Simulation summary

crystal & symmetry & system & method & remark & result \\
\hline
a 5-layer stack of MoS2 in AbA BcB CaC BcB CbC stacking & - & sites lettered from the bottom, anions in capitals & optB86b-vdW & not checked against measurements & distance between neighboring atomic planes at the interface of layers 1 and 2 from the bottom 3.035 Å; distance between neighboring atomic planes at the interface of layers 2 and 3 from the bottom 3.034 Å; distance between neighboring atomic planes at the interface of layers 3 and 4 from the bottom 3.035 Å; distance between neighboring atomic planes at the interface of layers 4 and 5 from the bottom 3.060 Å \\
amorphous In-Ga-Zn oxide (In:Ga:Zn = 2:2:1) & - & Zn atom (neighbours O at 1.92, 1.98, 2.01 and 2.49 Å; H at 1.68 Å; nearest metal Ga at 2.87 Å; 1.68 Å from the defect) at interstitial H (charge -1; as H on metal; nearest metals Zn at 1.7 Å, Ga at 1.7 Å, Ga at 3.1 Å, Ga at 3.4 Å and Zn at 3.5 Å) & HSE06 ΔSCF on r²SCAN geometries & not checked against measurements; a learned potential made the glass; usually not the lowest form at this charge; without the cell's charged background, about 0.2 eV higher per unit of positive charge & Zn 2p BE shift vs. mean Zn BE of the defect-free film -0.12 eV \\
amorphous indium gallium zinc oxide with an atomic ratio of In:Ga:Zn = 2:1:1 & - & O atom (bonded to 1 In, 1 Ga and 1 Zn; 2.99 Å from the defect) at an O vacancy holding one H (charge +1; as H on metal; the missing O was bonded to 1 In, 1 Ga and 1 Zn; nearest metals Zn at 1.7 Å, In at 2.1 Å, Ga at 2.5 Å, Ga at 3.0 Å and Zn at 3.6 Å) & HSE06 on r²SCAN geometries & such values missed their lab check; a learned potential made the glass; includes a lasting rearrangement of the glass & ¹⁷O NMR quadrupolar coupling parameter C_Q 4.23 MHz \\
amorphous indium gallium zinc oxide with an atomic ratio of In:Ga:Zn = 2:1:2 & - & O atom (bonded to 2 In and 1 Zn; 3.37 Å from the defect) at interstitial H (charge -1; as a hydroxyl; nearest metals Zn at 2.3 Å, In at 2.5 Å, Zn at 2.5 Å, In at 2.6 Å and Ga at 2.7 Å) & HSE06 on r²SCAN geometries & such values missed their lab check; a learned potential made the glass; it may ionize in a larger cell; metals trap two of the electrons, and in HSE06 such forms are almost never as stable as charge +1; includes a lasting rearrangement of the glass & ¹⁷O NMR quadrupolar coupling parameter C_Q -2.21 MHz \\
zinc blende AlN with Sc on 58.3% of the cation sites & - & stress-free, one quasi-random Sc28Al20N48 cell & LDA & - & lattice constant a 4.610 Å \\
α-cristobalite SiO2(101) with 4.9 single silanols per nm² & - & reaction O-MoOCl3* + H2S → O-MoOCl2(SH)* + HCl (co-reactant's ligand exchange; following O-H* + MoOCl4 → O-MoOCl3* + HCl; the grafted Mo is bonded to one O of the surface), 1.63 nm² cell & transition-state theory on RPBE//r²SCAN+rVV10 & r2SCAN+rVV10 missed its lab check on barriers; the products lie above the transition state & log10(rate/s⁻¹) per free site from the gas at 1 Torr, 100 °C -2.9; log10(rate/s⁻¹) per free site from the gas at 1 Torr, 200 °C -1.9; log10(rate/s⁻¹) per free site from the gas at 1 Torr, 300 °C -1.3; log10(rate/s⁻¹) per free site from the gas at 1 Torr, 400 °C -0.8 \\
amorphous In-Ga-Zn oxide (In:Ga:Zn = 1:1:2) & - & H atom (neighbours Ga at 1.66 Å (which has 3 O), Zn at 1.70 Å (3 O); nearest O at 2.67 and 2.81 Å) at an O vacancy holding one H (charge 0; as H on metal; the missing O was bonded to 1 Ga and 2 Zn; nearest metals Ga at 1.8 Å, Zn at 2.1 Å, Zn at 2.7 Å, Zn at 2.8 Å and Zn at 3.7 Å) & r2SCAN & a learned potential made the glass; it may ionize in a larger cell; this form is never the stable one in HSE06 & s-orbital spin population in the atom's PAW sphere 0.004 electrons \\
decomposition SiF3* → SiF2* + F* over Ni-terminated δ-Ni2Si(100), indexed with b < a < c & - & - & harmonic transition-state theory on rev-vdW-DF2 & this method missed its lab check on barriers & log₁₀ of the forward rate constant kf (s⁻¹) at 200 °C 3.4; log₁₀ of the forward rate constant kf (s⁻¹) at 300 °C 5.1; log₁₀ of the forward rate constant kf (s⁻¹) at 400 °C 6.2; log10 of the reverse rate constant in s⁻¹ at 300 °C, per site at unit coverages 9.7 \\
beta-Si3N4 & P63/m & interstitial C, charge 0, spin 1, about Cs symmetry, nucleus: N with 3 Si at 1.71 to 1.73 Å, 3.92 Å from the atom with the most spin & PBEsol on HSE06 geometries & - & isotropic hyperfine parameter A_iso of ¹⁴N 2.48 MHz; b(¹⁴N) in A∥ = a + 2b 0.48 MHz; ¹⁴N nuclear quadrupole coupling constant -2.20 MHz; net unpaired spin inside the atomic Voronoi polyhedron 0.017 electrons \\
a-InGaZnO4 (low density, 4.75 g/cc) & - & O atom (neighbours Zn at 2.02 Å (which has 3 O), Zn at 2.08 Å (3 O), In at 2.16 Å (5 O), In at 2.16 Å (5 O); 2.65 Å from the defect) at an O vacancy holding two H (charge +1; as two H on metals; the missing O was bonded to 1 In and 3 Zn; nearest metals Zn at 1.8 Å, In at 2.0 Å, Zn at 2.1 Å, Zn at 3.0 Å and Zn at 3.1 Å) & LAK on r²SCAN geometries & a learned potential made the glass; the structure isn't a minimum in HSE06; this form is never the stable one in HSE06 & s-orbital spin population in the atom's PAW sphere 0.001 electrons; np↑ − np↓ within the atomic PAW sphere 0.027 electrons \\
diamond cubic Si & - & divacancy (V2) (V_Si–V_Si), most stable configuration of each charge state & r2SCAN & the spin is unsure & (0/+1) donor level above the valence band 0.04 eV; shift per unit pressure of the (+1/0) defect level measured from the valence band edge, ET − EV -27 meV/GPa; pressure coefficient of the (+1/0) transition level relative to the conduction band, as depth below the CBM 10 meV/GPa \\
α-Al2O3 & R-3c & sulfur substituting for oxygen (S_O), charge state 0, orientational average & HSE06 (partly with r²SCAN force constants) + T-matrix and Boltzmann transport & the same calculation in r2SCAN missed its lab check & phonon thermal conductivity at 300 K and a defect density of 1 × 10¹⁷ cm⁻³ 37.3 W/m·K; 300 K lattice thermal conductivity at a defect density of 1E18 cm-3 37.3 W/m·K; κ_lat(300 K) at a defect concentration of 1×10¹⁹ cm⁻³ 36.6 W/m·K; κL at 300 K with 1 × 10²⁰ defects/cm³ 31.9 W/m·K; phononic thermal conductivity at 300 K with 1 × 10²¹ defects per cubic centimetre 20.0 W/m·K \\